Formula  Symmetry  Case  Functional  Remark  Result  expt.
Ta3Pt4C  P6_3/m, no. 176  -  DFT (r2SCAN)  the magnetic order is undecided  largest atomic moment 0.14 μB; magnetisation 0.12 T; size of the spin polarisation at Fermi level 4 %  -
MnIr  P4/mmm  -  DFT (PBEsol)  -  shear modulus 191.6 GPa; Young's modulus 465 GPa  -
AlPO4  I-4  (100) surface  DFT (r2SCAN)  -  surface energy 0.5 J/m²  -
Fe3CoNi4B4  Aem2  -  DFT (r2SCAN)  -  shear modulus 119 GPa; Young's modulus 308 GPa  -
SnGeO  C2/m, no. 12  -  r2SCAN+rVV10  -  formation energy -0.9 eV per atom  -
CoTi2Te5  P-3m1, no. 164  -  r2SCAN+rVV10  -  formation energy -0.6 eV per atom  -
kagome FeGe  -  -  DFT (r2SCAN)  the magnetic order is undecided  magnetic moment 0.0 μB per atom  FeGe (B20, P213): saturation moment per atom = 0.5 μB (bulk, field-saturated helimagnet)
HfNbNi2  P4/nmm, no. 129  -  DFT (r2SCAN)  -  formation energy -0.3 eV per atom  -
ZnMo2O7  C2  -  DFT (r2SCAN)  -  volume 13 Å³ per atom  -
InHfSbS5  Cm, no. 8  -  r2SCAN+rVV10  -  density 4.88 g/cm³; energy above competing phases 82 meV/atom; cohesive energy 4.38 eV/atom  -
In2RuO5  C2/m  -  DFT (r2SCAN)  -  formation energy -1.5 eV per atom  -
(10-1) V4Mn2C5 surface  C2/m, no. 12  -  DFT (r2SCAN)  -  surface energy 1.7 J/m²  -
Na2SO4-II  -  -  DFT (r2SCAN)  -  shear modulus 24 GPa; Young's modulus 62 GPa  Na2SO4 (thenardite, Fddd): shear modulus = 22.3 GPa (single crystal, 298 K, isotropic aggregate value)
CuIn2GeO6  C2/c, no. 15  -  DFT (r2SCAN)  -  density 6.20 g/cm³; energy above competing phases 14 meV/atom; cohesive energy 4.58 eV/atom  -
CrBi3As  C2/c, no. 15  -  r2SCAN+rVV10  -  volume 29 Å³ per atom  -
TaMoO  C2, no. 5  -  DFT (r2SCAN)  -  density 11.54 g/cm³; cohesive energy 6.96 eV/atom; states at Fermi level 0.267 per eV per atom  -
RbTlFeCrVO5(PO4)  C2/m  -  r2SCAN+U  the magnetic order is undecided  largest atomic moment 3.95 μB; magnetisation 0.00 T; lead of parallel spins over the best other order -35 meV per magnetic atom  -
Ca5Si6O17·5H2O  Cm  -  hybrid DFT (HSE06)  -  computed band gap 6.2 eV  -
BaWC2  Cm, no. 8  -  r2SCAN+rVV10  -  volume 19 Å³ per atom  -
GeSiS  P63/mmc  -  r2SCAN+rVV10  -  computed band gap 0.0 eV  -
(0001) TlAg2IO6 surface  R-3, no. 148  -  r2SCAN+rVV10  -  surface energy 0.7 J/m²  -
MgFe4O5  C2/m  -  r2SCAN+U  -  largest atomic moment 3.41 μB; magnetisation 0.00 T; lead of parallel spins over the best other order -37 meV per magnetic atom  -
Ba2CoS3  Pnma, no. 62  -  DFT (r2SCAN)  -  largest atomic moment 2.28 μB; magnetisation 0.00 T; lead of parallel spins over the best other order -38.5 meV per magnetic atom  -
Pd2C  Pmmn, no. 59  -  DFT (r2SCAN)  -  formation energy 0.1 eV per atom  -
ZrVSbO7  P4_2/mmc, no. 131  -  r2SCAN+rVV10  -  density 4.68 g/cm³; energy above competing phases 270 meV/atom; cohesive energy 5.64 eV/atom  -
(111) Fe4Be3Si surface  I4/mcm, no. 140  -  DFT (PBEsol)  -  work function 4.7 eV  -
NiW2O7  Pnna  -  r2SCAN+U+rVV10  -  formation energy -2.0 eV per atom  -
rhombohedral Al4C3  R-3m  -  DFT (r2SCAN)  -  formation energy -0.2 eV per atom  formation enthalpy = -209 kJ/mol (298 K)
Sc4MgFe2Ni  R3m, no. 160  -  DFT (r2SCAN)  the magnetic order is undecided  largest atomic moment 2.69 μB; magnetisation 0.22 T; size of the spin polarisation at Fermi level 44 %; lead of parallel spins over the best other order 2 meV per magnetic atom  -
MgNiTi4N6  P21/m  double counting: fixed, bands: r2scan, kelvin: 600  r2SCAN+DMFT at 600 K with a fixed double counting, paramagnetic  -  paramagnet's gap by DMFT 0.0 eV  -
YMn2Al2B  P4/mmm, no. 123  -  DFT (r2SCAN)  the magnetic order is undecided  magnetic moment 0.0 μB per atom  -
NaNi4O8  C2/m  -  DFT (r2SCAN)  -  energy above competing phases 24 meV/atom; states at Fermi level 0.33 per eV per atom  -